SevenNet-0 (machine-learned potential) predicts that tetragonal Hf$_{2}$GeSiO$_{8}$ (I$\bar{4}$) (+1.5% biaxial strain parallel to (001)) has an energy relative to the unstrained cell of 6.325 meV/atom and a mean in-plane stress, positive in tension of 6.498 GPa. PET-OMat-S (machine-learned potential) gives CrB-type manganese monoboride (+3% biaxial strain parallel to (001)) an energy relative to the unstrained cell of 19.86 meV/atom and a mean in-plane stress, positive in tension of 12.34 GPa. DFT-PBEsol predicts that rhombohedral Mg$_{2}$Cd$_{3}$Se$_{3}$Te$_{2}$ (R3m) (-4.5% biaxial strain parallel to (10$\bar{1}$0)) has an energy relative to the unstrained cell of 24.73 meV/atom and a mean in-plane stress, positive in tension of -2.844 GPa. DFT-PBEsol predicts that rhombohedral Pb$_{2}$CdSn$_{2}$S$_{5}$ (R$\bar{3}$m) (-0.5% biaxial strain parallel to (0001)) has an energy relative to the unstrained cell of 0.466 meV/atom and a mean in-plane stress, positive in tension of -0.453 GPa. DFT-PBEsol predicts that monoclinic Ba$_{3}$SrCu$_{4}$O$_{8}$ (Cm) (+3% biaxial strain parallel to (010)) (remark: doubtful) has an energy relative to the unstrained cell of 13.69 meV/atom. DFT-r2SCAN gives rhombohedral ordered Cd$_{0.5}$Hg$_{0.5}$S (R3m) ((10$\bar{1}$0) biaxial strain, ε$_{∥}$ = +1.5%, ε$_{⊥}$ = 0) an energy relative to the unstrained cell of 4.626 meV/atom and a mean in-plane stress, positive in tension of 1.866 GPa. PET-OMat-S (machine-learned potential) gives monoclinic MgPb$_{3}$S$_{4}$ (C2/m) ((001) biaxial strain, ε$_{∥}$ = +2%, ε$_{⊥}$ = 0) an energy relative to the unstrained cell of 6.835 meV/atom and a mean in-plane stress, positive in tension of 2.098 GPa. MACE-MPA-0 (machine-learned potential) predicts that TiAl2 (Cmmm) (+2.25% shear strain between [001] and [010]) has an energy relative to the unstrained cell of 2.475 meV/atom and a shear stress of 2.237 GPa.